DFT results

When the reaction CH3CH2I* → C2H5* + I* on Rh(111) precovered with 1.9 acac per nm² (1.57 nm² cell, acac: acetylacetonate) is calculated with optB88-vdW//rev-vdW-DF2 (remark: the same calculation in rev-vdW-DF2 missed its lab check on clean surfaces' barriers; any barrier to entering the layer is left out), the transition-state energy referenced to the vapor-phase reactant is -0.77 eV.
When the reaction MoCp2Cl2* → Mo(cyclo[CCHCHCHCH])CpCl2* + H* on Mo(110) precovered with 11.4 O per nm² (1.75 nm² surface supercell) is calculated with optB88-vdW//rev-vdW-DF2 (remark: the same calculation in rev-vdW-DF2 missed its lab check on clean surfaces' barriers; the layer has a lower arrangement that the search missed; the layer rearranges into a higher form than its reference, and a lower one may exist; any barrier to entering the layer is left out), the transition-state energy referenced to the vapor-phase reactant is -1.31 eV.
When the reaction HCOOH* → HCOO* + H* on Ru(10-15) precovered with 8.9 CO per nm² (1.35 nm² cell) is calculated with optB88-vdW//rev-vdW-DF2 (remark: the same calculation in rev-vdW-DF2 missed its lab check on clean surfaces' barriers; the search may have missed a lower arrangement of the layer; any barrier to entering the layer is left out), the transition-state energy referenced to the vapor-phase reactant is -0.39 eV.
We ran rev-vdW-DF2 on the bond-breaking step CH₃CH(CH₃)OH* → CH₃C(CH₃)OH* + H* on chlorine-precovered iridium (111), 7.8 Cl nm⁻² (1.03 nm² surface supercell) (remark: this method missed its lab check on clean surfaces' barriers; the barrier may be too high, as the path starts above the reactants' lowest state; the search may have missed a lower arrangement of the layer; the barrier may be too low, as DFT didn't follow the whole path; any barrier to entering the layer is left out) and found that its transition-state energy referenced to the vapor-phase reactant is 0.18 eV.
When the reaction SiH2I2* → SiHI2* + H* on Si-terminated NbSi2(10-12) precovered with 9.1 Cl per nm² (1.53 nm² cell) is calculated with r²SCAN+rVV10//rev-vdW-DF2 (remark: the same calculation in rev-vdW-DF2 missed its lab check on clean surfaces' barriers; the layer has a lower arrangement that the search missed; the surface itself rearranges; counts from the reactant's rearranged layer; the top may be too high, as its layer is in a higher form than the reactant's; the search may have missed a lower arrangement of the layer; may include a further rebuilding of the surface), the transition-state energy referenced to the vapor-phase reactant is 1.69 eV.
We ran RPBE//rev-vdW-DF2 on the reaction TiF4* → TiF3* + F* on Si-terminated C54-TiSi2(111) precovered with 17.6 H per nm² (1.36 nm² cell) (remark: the layer has a lower arrangement that the search missed; the surface itself rearranges; the layer rearranges into a higher form than its reference, and a lower one may exist; the search may have missed a lower arrangement of the layer; may include a further rebuilding of the surface) and found that its transition-state energy referenced to the vapor-phase reactant is 1.37 eV and its change in apparent activation energy relative to the clean surface, both measured from the gas phase is 0.70 eV.
We ran r²SCAN+rVV10//rev-vdW-DF2 on the reaction Si₂H₆* → 2 SiH₃* on Si-terminated tetragonal MoSi₂(112) precovered with 5.6 I per nm² (1.24 nm² surface supercell) (remark: the same calculation in rev-vdW-DF2 missed its lab check on clean surfaces' barriers; the barrier may be far too high, as the path may not begin at the reactant's lowest pose; the surface itself rearranges; the layer rearranges into a higher form than its reference, and a lower one may exist; the search may have missed a lower arrangement of the layer) and found that its transition-state energy referenced to the vapor-phase reactant is 1.45 eV and its change in apparent activation energy relative to the clean surface, both measured from the gas phase is 1.30 eV.
We ran RPBE//rev-vdW-DF2 on SiCl₄(a) → SiCl₃(a) + Cl(a) on Si-terminated Mo₃Si(110) predosed to a coverage of 8.9 O atoms/nm² (1.35 nm² surface supercell) (remark: the layer has a lower arrangement that the search missed; the layer rearranges into a higher form than its reference, and a lower one may exist) and found that its transition-state energy referenced to the vapor-phase reactant is 1.93 eV.